First-principles data

Compound; Symmetry; System; Method; Remark; Result
orthorhombic TiSi2 (titanium silicide); Cmcm; W dopant on a Ti site (WTi); PBEsol + defect scattering theory; not checked against measurements; Δρ0,avg/c in the dilute limit 21.7 μΩ cm per at.%
Al; Fm-3m; cleavage through a sheet of Ca on Al sites in the (111) plane, 3.63 Ca per nm² or 1 per 4 primitive cells of the plane, neutral cell, cut between atomic planes 2.30 Å apart; PBEsol on rescaled r²SCAN geometries; not checked against measurements; energy per unit cross-sectional area to cleave into two relaxed surfaces 1.427 J/m^2
In(EtCp) adsorbed on hydroxylated α-Al2O3(0001), with 15.3 bridging OH per nm²; -; adsorbed as the whole molecule, 0.73 per square nanometre; r²SCAN+rVV10; not checked against measurements; Ead (negative values indicate attraction to the surface) -0.73 eV
interstitial O in amorphous InGaZnO4 of low density (5.24 g/cm³); -; at a site where it rests at charge 0 as a peroxide ion, with O bonded to In at 2.18 Å, In at 2.21 Å, and O bonded to Ga at 1.96 Å, In at 2.22 Å; DD-PBE0; "a learned potential made the glass; not checked against measurements, and a related check on crystals missed; a single hole may be bound too weakly; one site in one model; a lower form of another sort isn't counted"; "acceptor level (0/-) below Ec 1.26 eV; double acceptor level (-/2-) below Ec 2.45 eV; acceptor level (0/-) above Ev 2.55 eV; double acceptor level (-/2-) above Ev 1.36 eV"
substitutional Ga atom in the top layer of Mo(111); -; -; r²SCAN+rVV10 on rescaled rev-vdW-DF2 geometries; the same calculation in rev-vdW-DF2 missed its lab check on pure metals; "energy change on replacing one molybdenum atom with gallium drawn from gaseous GaH3 less 3/2 H2, the removed atom going to solid molybdenum -3.05 eV; E_seg (vs. equivalent site 5.2 Å deep, negative when this site is preferred) -1.79 eV"
coincidence interface of C54 TiSi2(001) with Ta-terminated WC-type TaN(0001); -; interface built from 7 and 19 surface cells respectively, rotated 4.2° relative to each other, TaN strain components -1.2% and -1.8%, shortest cell edge a and longest c; DFT-PBEsol; "the same calculation in r2SCAN missed its lab check; an idealized interface"; work of adhesion, Wad 4.38 J/m^2
cubic SiC; F-43m; intrinsic-type stacking fault on the (111) plane, n = 2×10²⁰ cm⁻³; LDA on r²SCAN geometries; not checked against measurements; fault energy per unit area 9.1 mJ/m²
COOH(ads) → CO2(ads) + H(ads) on NiAl(110) with mixed Al/Ni termination; -; -; harmonic transition-state theory on optB88-vdW//rev-vdW-DF2; the same calculation in rev-vdW-DF2 missed its lab check on barriers; "log₁₀ of the forward rate constant kf (s⁻¹) at 200 °C 4.3; log₁₀ of the forward rate constant kf (s⁻¹) at 300 °C 5.7; log₁₀ of the forward rate constant kf (s⁻¹) at 400 °C 6.7; log10(k_rev/s⁻¹) at 300 °C, per site at unit coverages 1.2"
gaseous BOI; -; name: iodooxoboron; binary-encounter-Bethe (BEB) theory on Hartree-Fock orbitals with an ωB97M-V threshold; not checked against measurements; "kiz (Maxwellian, Te = 2 eV) 1.8e-16 m³/s; kiz (Maxwellian, Te = 3 eV) 1.6e-15 m³/s; kiz (Maxwellian, Te = 5 eV) 1e-14 m³/s; kiz (Maxwellian, Te = 10 eV) 5.4e-14 m³/s"
amorphous Al3O3N; -; one H2 molecule, at one cell's lowest site, centred 2.21 Å from the nearest atom of the undisturbed glass, closest contact H to Al 2.21 Å; PBE0-D3(BJ) on r²SCAN+rVV10 geometries; "not checked against measurements; a learned potential made the glass; for the intact gas, which may also react with the glass"; energy of solution from the gas phase (negative if energetically favourable) 0.26 eV
a 4-atom W cluster on bare TiN(100); -; lowest form found, unreacted with the surface; RPBE; the same calculation in r2SCAN+rVV10 missed its lab check; "per-atom dissociation energy of the supported cluster into isolated adatoms 2.34 eV; energy to remove one atom from the cluster as an isolated adatom 4.08 eV; formation energy per metal atom (reference: bulk metal) 2.54 eV; cohesive energy per atom of the adsorbed cluster, including its bonding to the surface, vs. free atoms (positive = bound) 5.12 eV; energy required to break up into separate 2- and 2-atom clusters on the surface 3.66 eV"
gaseous TeO2Cl2; -; name: dichlorodioxotellurium; CCSD(T)//ωB97X-D3(BJ); -; adiabatic electron affinity 3.22 eV